rev-vdW-DF2 run on Hf_Ti in TiSi₂(111) (C54 phase, Si-terminated, site depth 1.8 Å), axes a < b < c (remark: the clean surface is partly reconstructed) finished: Δz of Hf from the topmost clean-surface atoms (positive outward) = -1.65 Å, Hf offset from the lattice site = 0.10 Å, d_min(Hf–Si) = 2.67 Å, d_min(Hf–Ti) = 3.10 Å, Bader charge of the hafnium atom = 1.25 e, largest shift in a host atom's position = 0.12 Å
rev-vdW-DF2 run on one Hf atom replacing one Si atom 0.4 Å under the Si-terminated (10-12) face of NbSi₂ finished: Δz of Hf from the topmost clean-surface atoms (positive outward) = -0.02 Å, Hf offset from the lattice site = 0.39 Å, d_min(Hf–Si) = 2.72 Å, d_min(Hf–Nb) = 2.79 Å, Bader charge of the hafnium atom = 0.82 e, largest shift in a host atom's position = 0.30 Å